First-principles data

Calculations on BaTm2ZnO5 [Pnma] with r2SCAN meta-GGA yield a vibrational free energy (50 K) of 52 meV/atom, a vibrational free energy (100 K) of 50 meV/atom, a vibrational free energy (200 K) of 37 meV/atom, a vibrational free energy (298 K) of 16 meV/atom, a vibrational free energy (600 K) of -87 meV/atom and a vibrational free energy (1000 K) of -281 meV/atom.